crystal; symmetry; case; theory; remark; result
SrScCuTe3; No. 63; -; SevenNet-l3i5 (machine-learned potential); -; cell volume per atom 28.3 Å³/atom
Mg12In3Bi; No. 123; neutral Mg vacancy (VMg) (site 1 of 5), 32-atom cell, chemical potentials of the pure elements; LDA; doubtful: it includes the strain energy of another functional's geometry; energy of formation 0.85 eV
CaYSe2F; No. 129; neutral F vacancy (VF), 30-atom cell, chemical potentials of the pure elements; HSE06; doubtful: it includes the strain energy of another functional's geometry; energy of formation 4.69 eV
CaTi2Ir2; I4/mmm; neutral Ca vacancy, 25-atom cell, from the pure elements; HSE06; doubtful: it includes the strain energy of another functional's geometry; energy of formation 3.49 eV